Calculated properties

With r2SCAN, we obtain for Sn migration by the interstitial mechanism in RuSi in Pm-3m a m_Sn, lowest-energy state of 0 μB, a defect relaxation volume in the ground state of 33.0 Å3, a shortest Sn-Ru distance in the lowest-energy state of 2.64 angstrom and a shortest Sn-Si distance in the lowest-energy state of 2.77 angstrom.